Computed values

orthorhombic Ag2 Au1 Cu3 In3 Y3 in Imm2, #44 | r2SCAN+D3(BJ)-ATM+SOC | volume 19.3 A^3/atom
RbCd2BO3Cl2 in R32 | SevenNet-l3i5 (machine-learned potential) | shear modulus (VRH average) 8.45 GPa | isotropic Young's modulus in the Voigt–Reuss–Hill (VRH) scheme 22.19 GPa | elastic stiffness coefficient c11 51.94 GPa | elastic stiffness coefficient c12 20.93 GPa | elastic stiffness coefficient c13 11.70 GPa | elastic stiffness coefficient c33 17.41 GPa
LiMgPtSn in F-43m | DFT-PBEsol | E_form -0.69 eV/atom
tetragonal Ba1 Mn1 Sb1 in P4/nmm, #129 | HSEsol (remark: not the ground state; without LO-TO splitting) | highest Γ-point phonon frequency 168 cm⁻¹
trigonal Ba1 Ge2 La1 Si2 in P3̄m1, #164 | PET-OMat-S (machine-learned potential) | bulk modulus B0 52 GPa
cubic Co4 Sc1 Ti1 in F4̄3m, #216 | SCAN+rVV10 | volume 12.2 A^3/atom
hexagonal Ag6 Ba1 Mg4 Sr1 in P6/mmm, #191, +1.5% isotropic strain within the (101̄0) plane | DFT-PBEsol (remark: without LO-TO splitting) | highest Γ-point phonon frequency 253 cm⁻¹
orthorhombic Nb1 Pt2 in Immm, #71 | DFT (LDA) (remark: doubtful: it includes the strain energy of another functional's geometry) | E_form -0.72 eV/atom
B2 nickel monoaluminide, uniaxially strained by +2% along [110], zero transverse strain | DFT (r2SCAN) | DOS near EF (about ±0.2 eV) 0.414 states/eV per atom | mean Fermi velocity ⟨vF⟩ 7.031 10⁵ m/s | strain energy 4.789 meV per atom | stress along the uniaxial loading direction (positive for tension) 6.357 GPa
rhombohedral Ge1 S3 Sb1 in R3m, #160 | r2SCAN+rVV10 | theoretical band gap 0.00 eV
monoclinic Co4 Mn1 Pd1 in P2/m, #10 | DFT (r2SCAN) | lattice parameter along the a axis 4.378 angstrom | unit-cell edge length b 2.648 angstrom | cell parameter along the c axis 6.303 angstrom | theoretical density 9.032 g/cm³ | mean nearest-neighbor separation 2.467 angstrom | conventional unit-cell parameter β 92.63 deg
hexagonal Ba1 O3 Pd1 in P6₃mc, #186, +2.4% uniaxial deformation along [112̄0] | BLYP | strain energy 2.383 meV per atom | stress along the uniaxial loading direction (positive for tension) 1.905 GPa
monoclinic Po2 Rb3 Se1 Ta1 Te1 in Cm, #8 | r2SCAN+D3(BJ)-ATM | directional harmonic mean hole mass ⟨1/mh*⟩⁻¹ 0.750 m_0 | highest Gamma-point phonon wavenumber of the calculated cell 282.0 cm⁻¹ | energy of mixing ΔE_mix (reference states: Rb₃TaSe₂Po₂ and Rb₃TaTe₂Po₂, both in space group Fmm2) -2.585 meV per atom
monoclinic Li1 Mg3 O4 Rb1 in Cm, #8 | HISS | θD from elastic constants 558.3 K
orthorhombic K2 S2 Te1 in Cmc2₁, #36 | DFT-PBEsol (remark: doubtful) | static εr 15.6
rhombohedral sodium gallate in R3̄m, #166 | hybrid DFT (HSE06) | threshold energy for strong absorption (10 per micrometer) 3.473 eV | spectral reflectance at 589 nm 10.70 % | 589 nm refractive index 1.972 | optical extinction coefficient at a wavelength of 589 nm 0.000 | 193 nm refractive index 1.819 | optical extinction coefficient at a wavelength of 193 nm 0.488
CaLa2TiO6 in C2/m | MACE-MPA-0+D3(BJ) (machine-learned potential) | volume 13.5 A^3/atom
rhombohedral Cd3 Hg2 Se5 in R3m, #160 | GW (G0W0 from r2SCAN) | theoretical band gap 0.53 eV
orthorhombic Ca1 Cd1 S4 Zn2 in Amm2, #38 | vdW-DF2 (remark: without LO-TO splitting) | highest Γ-point phonon frequency 297 cm⁻¹
trigonal Ge7 Pb4 Sn1 in P3m1, #156 | DFT (r2SCAN) | lowest zone-center optical phonon frequency (negative if imaginary) 18.07 cm⁻¹
tetragonal Co1 Eu1 Fe1 P2 in I4̄m2, #119 | rMS-RPBEl | magnetization M 1.39 μB/atom
IrAsSe in P213 | N12 | highest Gamma-point phonon wavenumber of the calculated cell 274.2 cm⁻¹
tetragonal Ag1 Mg2 Pt1 in P4/mmm, #123 | PET-OMAD-S (machine-learned potential) | volume 16.5 A^3/atom
L12 titanium trialuminide in Pm3̄m, #221, +0.5% isotropic strain within the (001) plane | PET-MAD-S 1.6 (machine-learned potential) | lowest zone-center optical phonon frequency (negative if imaginary) 274.8 cm⁻¹